{"formula": "BaAg2", "sg": "P6/mmm", "case": "(11-20) surface, 7.2 Å film", "xc": "PBEsol", "N(E) within ~0.2 eV of EF [states/eV per atom]": 0.381}
{"formula": "Au2Zn2In intermetallic", "sg": "I4/mmm", "case": "(100) surface plane, 9.2 Å thick", "xc": "PBEsol", "N(E) within ~0.2 eV of EF [states/eV per atom]": 0.353}
{"formula": "Ba2SrAu6 intermetallic", "sg": "P6/mmm", "xc": "WC", "N(E) within ~0.2 eV of EF [states/eV per atom]": 0.325}
{"formula": "TiVC (titanium vanadium carbide)", "sg": "I-42d", "case": "(110) surface plane, 4.8 Å thick", "xc": "r²SCAN", "remark": "doubtful: the cells may be in different spin or electronic states, so their differences needn't come from the stated change", "N(E) within ~0.2 eV of EF [states/eV per atom]": 0.931}
{"formula": "SrCa2Zn2", "case": "(100) film, about 9 Å thick (on the ordered crystal's own axes), with Ba for the outermost Ca", "xc": "optB88-vdW", "remark": "doubtful", "N(E) within ~0.2 eV of EF [states/eV per atom]": 1.002}
{"formula": "AuAg4 intermetallic", "case": "film with its surfaces parallel to the (10-11) planes, ~10 Å slab cut parallel to {733} of the cubic parent structure, with Li occupying the outermost Ag sites", "xc": "HSE06", "N(E) within ~0.2 eV of EF [states/eV per atom]": 0.263}
{"formula": "Hf2In5 intermetallic", "case": "film with its surfaces parallel to the (100) planes, ≈10 Å thick, In → Mg substitution at the outermost In sites", "xc": "PBEsol", "N(E) within ~0.2 eV of EF [states/eV per atom]": 0.762}
{"formula": "RhCu4Al5 intermetallic", "case": "film with its surfaces parallel to the (110) planes, ~9 Å slab cut parallel to {310} of the cubic parent structure, with Co occupying the outermost Cu sites", "xc": "HSEsol", "N(E) within ~0.2 eV of EF [states/eV per atom]": 0.248, "spin polarization near EF [%]": -2.43}
{"formula": "IrAl6Si2 (iridium aluminum silicide)", "sg": "P-62m", "case": "(10-10) surface plane, 11.5 Å thick", "xc": "r2SCAN+SOC", "N(E) within ~0.2 eV of EF [states/eV per atom]": 0.226}
{"formula": "HfCo4As2 (hafnium cobalt arsenide)", "sg": "P4_2/mnm", "case": "(100) surface plane, 7.0 Å thick", "xc": "PBEsol", "N(E) within ~0.2 eV of EF [states/eV per atom]": 1.197, "spin polarization near EF [%]": -36.10, "largest local spin magnetic moment μ_spin [μB]": 1.659}
{"formula": "Sc2IrAl intermetallic", "sg": "P4/mmm", "case": "(110) surface plane, 4.7 Å thick", "xc": "r²SCAN", "N(E) within ~0.2 eV of EF [states/eV per atom]": 0.845}
{"formula": "Sc3Mn2PdGe3 (scandium manganese palladium germanide)", "sg": "Amm2", "case": "(010) surface plane, 16.9 Å thick", "xc": "r²SCAN", "remark": "not the ground state", "N(E) within ~0.2 eV of EF [states/eV per atom]": 0.425, "spin polarization near EF [%]": 21.23, "largest local spin magnetic moment μ_spin [μB]": 4.110}
{"formula": "CrIr2 intermetallic", "sg": "P-62m", "xc": "BLYP", "N(E) within ~0.2 eV of EF [states/eV per atom]": 0.953}
{"formula": "Ti4AgZn intermetallic", "sg": "P4/mmm", "case": "(110) surface plane, 8.3 Å thick", "xc": "BEEF-vdW", "N(E) within ~0.2 eV of EF [states/eV per atom]": 1.607}
{"formula": "CrCu8 intermetallic", "sg": "I4/mmm", "case": "(001) surface plane, 3.6 Å thick", "xc": "HSE06", "N(E) within ~0.2 eV of EF [states/eV per atom]": 0.296, "largest local spin magnetic moment μ_spin [μB]": 4.085}
{"formula": "V2Fe intermetallic", "sg": "P-3m1", "case": "(11-20) surface plane, 8.1 Å thick", "xc": "r2SCAN+rVV10", "N(E) within ~0.2 eV of EF [states/eV per atom]": 0.941}